Simulation summary

crystal, symmetry, system, functional, remark, result, expt.
Gd2ScAs2, P4/mbm, -, GGA-PBE, -, magnetization M 0.00 μB per atom, -
Rb2InGaH4, Pmma, -, r²SCAN, -, ΔH_f -0.26 eV/atom, -
Th3N4, R-3m, -, GGA-PBEsol, -, magnetization M 0.00 μB per atom, -
double perovskite Sr2ZnMoO6, I4/m, -, r²SCAN, -, ΔH_f -2.59 eV/atom, -
ZrNi4As2, P4_2/mnm, -, r²SCAN, -, magnetization M 0.08 μB per atom, -
Li4NiFe3O8, P2/m, -, r²SCAN, -, calculated E_g^dir 0.61 eV, -
RbAuO2, Cmcm, -, GGA-PBE, -, volumetric mass density 5.65 g cm⁻³; energy relative to the most stable decomposition products -160 meV atom⁻¹; cohesive energy of the solid 3.33 eV/atom, "density = 6.2 g/cm³ (KCuO2 type, X-ray diffraction)"
RbMgSiSe3, Cm, -, r2SCAN+rVV10, -, ΔH_f -1.13 eV/atom, -
MnScN2, I4_1/amd, -, r²SCAN, -, volume per atom 10.4 Å^3/atom, -
Cs3MgCl5, I4/mcm, -, GGA-PBE, -, magnetization M 0.00 μB per atom, -
Zn(OH)2·3H2O, P1, -, r2SCAN+rVV10, -, volumetric mass density 2.53 g cm⁻³; energy relative to the most stable decomposition products 25 meV atom⁻¹; cohesive energy of the solid 3.60 eV/atom, -
Be2MnI6, Ibam, -, r2SCAN+U+rVV10, the magnetic order is undecided, maximum local moment m_max 4.50 μ_B; spontaneous magnetization 0.00 T; min(E_non-FM) − E_FM 0.0 meV per magnetic atom, -
Gd5Pt2In4, Pbam, -, r²SCAN, -, volume per atom 24.9 Å^3/atom, -
LiSi2Sb3, Imm2, -, HSEsol, -, volume per atom 27.0 Å^3/atom, -
Lu2(SO4)3, C2, -, r2SCAN+rVV10, -, volume per atom 14.6 Å^3/atom, -
Mg4MnO5, C2/m, transition: Néel, r2SCAN+U fit to orders, -, Curie–Weiss temperature Θ_CW from exchange parameters fitted to magnetic orderings -102 K; width of the magnon spectrum from mapping the energies of magnetic orders onto a spin model 10 meV; magnon velocity from energy mapping 4.4 km s⁻¹, -
CsHSO4, P-1, -, r2SCAN+rVV10, -, volumetric mass density 3.27 g cm⁻³; energy relative to the most stable decomposition products 11 meV atom⁻¹; cohesive energy of the solid 4.22 eV/atom, CsHSO4 (P21/c): density = 3.352 g/cm³ (289 K)
RbCaAgTe2, I-4m2, -, HSEsol, -, calculated VBM–CBM gap 2.27 eV, -
Lu2HfO5, P-1, -, r²SCAN, -, calculated E_g^dir 4.62 eV, -
U3Fe4Ge4, Immm, -, GGA-PBE, -, maximum local moment m_max 1.76 μ_B; spontaneous magnetization 0.04 T; magnitude of the spin polarization at the Fermi level 65 %, -
BaSr3(O2)4, Cmmm, -, r²SCAN, -, volumetric mass density 4.99 g cm⁻³; energy relative to the most stable decomposition products 18 meV atom⁻¹; cohesive energy of the solid 4.58 eV/atom, -
AlOBr, Pmmn, -, GGA-PBE, -, calculated E_g^dir 4.29 eV, -
K2Cu2Zr3Se8, C2/m, -, GGA-PBE, -, magnetization M 0.00 μB per atom, -
Mg3NiFe2O8, R-3m, -, r2SCAN+U, -, calculated E_g^dir 1.27 eV, -